First-principles data

Within r2SCAN on HSE06 geometries, the gallium–vacancy complex (Ga_Al–V_Al) in alpha-Al₂O₃ (charge 0, spin 3/2, about C1 symmetry, nucleus: O with 2 Al at 1.87 to 1.93 Å and 1 Ga at 2.03 Å, with the most spin) (remark: a state with opposed spins is lower; the ground state is unsure; in a test radical the isotropic part was over 25% off the all-electron value) is found to have an isotropic ¹⁷O HFCC of -29.5 MHz and an anisotropic part b of the ¹⁷O hyperfine interaction (A∥ = a_iso + 2b) of -36.4 MHz.

The zirconium–vacancy complex (Zr_Hf–V_O) in m-HfO₂ (charge +1, spin 1/2, on the O site with 3 Hf at a mean 2.08 Å, about C1 symmetry, nucleus: O with 3 Hf at 2.04 to 2.17 Å, 3.73 Å from the atom with the most spin) was studied in HSE06, where its isotropic ¹⁷O HFCC equals -8.57 MHz, its anisotropic part b of the ¹⁷O hyperfine interaction (A∥ = a_iso + 2b) equals -1.60 MHz, its ¹⁷O CQ equals 1.18 MHz, its EFG asymmetry parameter η equals 0.63, its local spin population from Voronoi analysis equals 0.035 electrons and its integrated s spin density inside the atomic PAW sphere equals 0.001 electrons.

A chromium substitutional on zirconium in monoclinic ZrO₂ (charge +1, spin 1/2, about C1 symmetry, nucleus: O with 1 Cr at 2.04 Å and 3 Zr at 2.19 to 2.34 Å, 2.04 Å from the atom with the most spin) was studied in DD-PBE0 on HSE06 geometries, where its isotropic ¹⁷O HFCC equals 0.84 MHz, its anisotropic part b of the ¹⁷O hyperfine interaction (A∥ = a_iso + 2b) equals 3.89 MHz, its ¹⁷O CQ equals -2.94 MHz and its local spin population from Voronoi analysis equals -0.001 electrons.